{"compound": "MgBe2Cl6", "space_group": "C2/m", "method": "r2SCAN+rVV10", "total magnetic moment per atom [μB per atom]": 0.0}
{"compound": "ScAl7", "space_group": "Fm-3m", "method": "PBEsol", "E_form [eV per atom]": -0.2}
{"compound": "FeIr", "space_group": "Pm-3m", "method": "r2SCAN", "computed VBM–CBM gap [eV]": 0.0}
{"compound": "platinum disulfide", "space_group": "Pnnm", "method": "r2SCAN", "density [g/cm3]": 7.97, "energy relative to competing phases [meV/atom]": 249, "cohesive energy (E_coh) [eV per atom]": 4.06, "DOS at the Fermi level [per eV per atom]": 0.35, "measured": "PtS2 (P-3m1): density = 7.66 g/cm³ (298 K), cohesive energy = 4.25 eV per atom (heats of formation)"}
{"compound": "Zr2PCl2", "space_group": "P-3m1", "method": "r2SCAN", "average in-plane plasma frequency (r2SCAN) [eV]": 5.36}
{"compound": "SrAl4", "space_group": "I4/mmm", "method": "phonons alone in PBEsol, at 300 K", "electron mean free path λ (300 K) [nm]": 10.8}
{"compound": "Rb2NaBN2", "space_group": "I4/mmm", "method": "r2SCAN", "remark": "without LO-TO splitting", "highest optical phonon frequency at Γ [cm^-1]": 1625}
{"compound": "Ba3PtTe2", "space_group": "Immm", "method": "r2SCAN+rVV10", "total magnetic moment per atom [μB per atom]": 0.0}
{"compound": "Hf2ReAg", "space_group": "P4/mmm", "method": "r2SCAN", "density [g/cm3]": 14.54, "energy relative to competing phases [meV/atom]": -2, "cohesive energy (E_coh) [eV per atom]": 6.04, "DOS at the Fermi level [per eV per atom]": 0.75}
{"compound": "ZnCrF6", "space_group": "R-3", "method": "r2SCAN+U", "E_form [eV per atom]": -2.6}
{"compound": "2H-WSe2", "space_group": "P63/mmc", "method": "HSE06", "computed VBM–CBM gap [eV]": 1.5, "measured": "band gap = 1.2 eV (layer-type)"}
{"compound": "MoZn7", "space_group": "Fm-3m", "method": "r2SCAN", "total magnetic moment per atom [μB per atom]": 0.0}
{"compound": "Mg3Nb6O11", "space_group": "P-3m1", "method": "r2SCAN", "density [g/cm3]": 5.66, "energy relative to competing phases [meV/atom]": -18, "cohesive energy (E_coh) [eV per atom]": 6.43}
{"compound": "TlScO2", "space_group": "Pmmn", "method": "r2SCAN", "electronic contribution to the dielectric constant": 6.42, "lowest optical phonon frequency at Γ [cm^-1]": -63, "highest phonon frequency at Γ with the non-analytical term correction [cm^-1]": 615}
{"compound": "LaCd2I7", "space_group": "C2/m", "method": "HSE06+D3", "computed VBM–CBM gap [eV]": 2.7}
{"compound": "BaPd3Zn2", "space_group": "P6/mmm", "method": "PBEsol", "e-ph-limited resistivity at 300 K, minimised over current direction [μΩ-cm]": 4.64, "maximum-to-minimum directional resistivity ratio": 4.04, "phonon-limited electrical resistivity at 77 K from the Ziman formula [μΩ-cm]": 1.79, "phonon-limited TCR at 300 K [% per K]": 0.349, "electron mean free time in the Drude model at 300 K [fs]": 22.1, "ħω_p (PBEsol) [eV]": 4.88}